Calculated properties

compound; symmetry; theory; ΔH_mix relative to K2CdGeSe4 (I-42m) and K2CdGeS4 (I-42m) [meV atom⁻¹]
monoclinic K2CdGeSe2S2; C2, monoclinic; hybrid DFT (HSE06); 4.421
K2CdGeSe3S; Cm; DFT (r2SCAN); 3.199